Computed values

We ran PET-OMAD-S (machine-learned potential) on SrSi2 [R-3m, rhombohedral] and found that its shear modulus (VRH average) is 39.42 GPa, its VRH Young's modulus is 95.70 GPa, its second-order elastic constant C11 is 109.2 GPa, its second-order elastic constant C12 is 35.31 GPa, its second-order elastic constant C13 is 23.00 GPa and its second-order elastic constant C33 is 120.5 GPa.